Crystal	Space group	Functional	Bulk elastic modulus [GPa]
PdRh5Mg6	Cmmm, orthorhombic	r2SCAN	124
BaSr2S3	P-3m1	r²SCAN+rVV10	51